Mg3Pt2Sn2 (P63/mmc) | DFT-r2SCAN | σ<sub>abs</sub>/V for a small spherical nanoparticle in water at λ = 400–700 nm: 19 μm²/μm³ | σ<sub>abs</sub>/V for a small spherical nanoparticle in water at λ = 700–1350 nm: 4.9 μm²/μm³
La2Al3Ge (Pmm2) | DFT-r2SCAN | σ<sub>abs</sub>/V for a small spherical nanoparticle in water at λ = 400–700 nm: 15 μm²/μm³ | σ<sub>abs</sub>/V for a small spherical nanoparticle in water at λ = 700–1350 nm: 4.0 μm²/μm³